Computed values

crystal, symmetry, system, theory, remark, result
HfZrO4, Pc, "Y on Hf's site next to Y on Zr's site, polar orthorhombic phase, Hf and Zr in alternate (001) planes, charge 0", r²SCAN, such values missed their lab check, "initial-state chemical shift of the oxygen 1s binding energy for one atom 3.0 Å from the centre of the defect, referenced to the perfect lattice -0.33 eV; initial-state chemical shift of the oxygen 1s binding energy for one atom 3.1 Å from the centre of the defect, referenced to the perfect lattice -0.14 eV; O 1s binding energy shift from the defect-free crystal in the initial-state approximation, for one atom 3.5 Å from the defect centre (lower value of 2 site types at this distance) -0.26 eV; initial-state O 1s core-level shift (CLS, binding-energy scale) from pristine bulk for one atom in the shell 3.5 Å from the defect center, higher in value of the shell's 2 site classes 0.03 eV; initial-state chemical shift of the oxygen 1s binding energy for one atom 3.9 Å from the centre of the defect, referenced to the perfect lattice -0.19 eV; initial-state chemical shift of the oxygen 1s binding energy for one atom 4.0 Å from the centre of the defect, referenced to the perfect lattice -0.29 eV"
monoclinic ZrO2, -, "Si–Si defect pair (SiZr–SiZr), defect charge of 0", r²SCAN, such values missed their lab check, "initial-state chemical shift of the oxygen 1s binding energy for one atom 2.8 Å from the centre of the defect, referenced to the perfect lattice 0.14 eV; initial-state chemical shift of the oxygen 1s binding energy for one atom 2.9 Å from the centre of the defect, referenced to the perfect lattice 0.19 eV; initial-state chemical shift of the oxygen 1s binding energy for one atom 3.4 Å from the centre of the defect, referenced to the perfect lattice 0.13 eV; initial-state chemical shift of the oxygen 1s binding energy for one atom 3.5 Å from the centre of the defect, referenced to the perfect lattice -0.57 eV; initial-state chemical shift of the oxygen 1s binding energy for one atom 3.9 Å from the centre of the defect, referenced to the perfect lattice -0.72 eV; initial-state chemical shift of the oxygen 1s binding energy for one atom 4.5 Å from the centre of the defect, referenced to the perfect lattice -0.70 eV"
rhombohedral perovskite LaAlO3, -, "Sn substituting for Al (SnAl), defect charge of -1", r²SCAN, such values missed their lab check, "initial-state O 1s core-level shift (CLS) in binding energy vs. pristine bulk, mean over 2 atoms 2.1 Å from the defect centre -0.03 eV; initial-state O 1s core-level binding energy shift relative to the pristine crystal, averaged over 2 atoms at 2.2 Å from the defect center (lower value of 2 inequivalent site types at that distance) -0.70 eV; initial-state ΔEB(O 1s) w.r.t. perfect crystal (avg. of 2 atoms at r = 2.2 Å from defect center, higher-valued of 2 site types at this r) -0.28 eV; initial-state O 1s core-level shift (CLS) in binding energy vs. pristine bulk, mean over 2 atoms 4.5 Å from the defect centre -0.45 eV"
cubic Y2O3, -, "Al–Zr defect pair (AlY–ZrY), net charge -1, at the Y lattice position having 6 O atoms 2.25 to 2.33 Å away", r²SCAN, such values missed their lab check, "O 1s binding energy shift from the defect-free crystal in the initial-state approximation, for one atom 3.6 Å from the defect centre (lower value of 2 site types at this distance) 0.02 eV; initial-state O 1s core-level shift (CLS, binding-energy scale) from pristine bulk for one atom in the shell 3.6 Å from the defect center, higher in value of the shell's 2 site classes 0.17 eV; initial-state chemical shift of the oxygen 1s binding energy for one atom 3.9 Å from the centre of the defect, referenced to the perfect lattice -0.86 eV; initial-state chemical shift of the oxygen 1s binding energy for one atom 4.3 Å from the centre of the defect, referenced to the perfect lattice 0.16 eV; initial-state chemical shift of the oxygen 1s binding energy for one atom 4.7 Å from the centre of the defect, referenced to the perfect lattice -0.33 eV; initial-state chemical shift of the oxygen 1s binding energy for one atom 6.4 Å from the centre of the defect, referenced to the perfect lattice -0.46 eV"
monoclinic HfO2, #14, "S–Sn defect pair (SO–SnHf), net charge +2, at the O lattice position having 3 Hf atoms 2.04 to 2.14 Å away", r²SCAN, such values missed their lab check, "initial-state chemical shift of the oxygen 1s binding energy for one atom 2.1 Å from the centre of the defect, referenced to the perfect lattice 0.84 eV; initial-state chemical shift of the oxygen 1s binding energy for one atom 2.2 Å from the centre of the defect, referenced to the perfect lattice 0.84 eV; initial-state chemical shift of the oxygen 1s binding energy for one atom 2.3 Å from the centre of the defect, referenced to the perfect lattice 0.60 eV; initial-state chemical shift of the oxygen 1s binding energy for one atom 2.7 Å from the centre of the defect, referenced to the perfect lattice 0.63 eV; initial-state chemical shift of the oxygen 1s binding energy for one atom 2.8 Å from the centre of the defect, referenced to the perfect lattice 0.35 eV; initial-state chemical shift of the oxygen 1s binding energy for one atom 3.0 Å from the centre of the defect, referenced to the perfect lattice 2.71 eV"
alpha-quartz GeO2, -, "N–P defect pair (NO–PGe), defect charge of 0", r²SCAN, such values missed their lab check, "initial-state O 1s core-level shift (CLS) in binding energy vs. pristine bulk, mean over 2 atoms 2.0 Å from the defect centre 0.47 eV; initial-state chemical shift of the oxygen 1s binding energy for one atom 2.1 Å from the centre of the defect, referenced to the perfect lattice 0.49 eV; initial-state chemical shift of the germanium 2p binding energy for one atom 2.3 Å from the centre of the defect, referenced to the perfect lattice -0.50 eV; initial-state chemical shift of the germanium 2p binding energy for one atom 3.0 Å from the centre of the defect, referenced to the perfect lattice 0.29 eV; initial-state chemical shift of the oxygen 1s binding energy for one atom 3.0 Å from the centre of the defect, referenced to the perfect lattice -0.37 eV; O 1s binding energy shift from the defect-free crystal in the initial-state approximation, for one atom 3.3 Å from the defect centre (lower value of 2 site types at this distance) -0.14 eV"
α-Al2O3, R-3c, "C on O's site next to Zn on Al's site, charge +1", r²SCAN, such values missed their lab check, "initial-state chemical shift of the oxygen 1s binding energy for one atom 2.9 Å from the centre of the defect, referenced to the perfect lattice 0.00 eV; initial-state chemical shift of the oxygen 1s binding energy for one atom 3.0 Å from the centre of the defect, referenced to the perfect lattice 0.64 eV; O 1s binding energy shift from the defect-free crystal in the initial-state approximation, for one atom 3.2 Å from the defect centre (lower value of 2 site types at this distance) -0.10 eV; initial-state O 1s core-level shift (CLS, binding-energy scale) from pristine bulk for one atom in the shell 3.2 Å from the defect center, higher in value of the shell's 2 site classes 0.52 eV; initial-state chemical shift of the oxygen 1s binding energy for one atom 4.7 Å from the centre of the defect, referenced to the perfect lattice 0.72 eV; initial-state chemical shift of the oxygen 1s binding energy for one atom 4.8 Å from the centre of the defect, referenced to the perfect lattice 0.75 eV"
ZrSiO4, #141, "vacancy–H defect pair (V(O)–H(i)), defect charge of +1", r²SCAN, such values missed their lab check; the H fills the vacancy, "initial-state chemical shift of the oxygen 1s binding energy for one atom 4.2 Å from the centre of the defect, referenced to the perfect lattice 0.61 eV"
β-Ga2O3, #12, "Be–Cl defect pair (BeGa–ClO), defect charge +2, 3-fold O site (O–Ga 1.84–1.94 Å) and 4-fold Ga site (Ga–O 1.84–1.87 Å)", r²SCAN, such values missed their lab check; the ground state's spin is unsure, "initial-state chemical shift of the oxygen 1s binding energy for one atom 1.9 Å from the centre of the defect, referenced to the perfect lattice 0.25 eV; initial-state chemical shift of the oxygen 1s binding energy for one atom 2.0 Å from the centre of the defect, referenced to the perfect lattice 0.12 eV; initial-state chemical shift of the oxygen 1s binding energy for one atom 2.1 Å from the centre of the defect, referenced to the perfect lattice 0.24 eV; initial-state chemical shift of the oxygen 1s binding energy for one atom 2.3 Å from the centre of the defect, referenced to the perfect lattice 3.62 eV; initial-state chemical shift of the oxygen 1s binding energy for one atom 3.0 Å from the centre of the defect, referenced to the perfect lattice 0.58 eV; initial-state chemical shift of the oxygen 1s binding energy for one atom 3.3 Å from the centre of the defect, referenced to the perfect lattice 0.61 eV"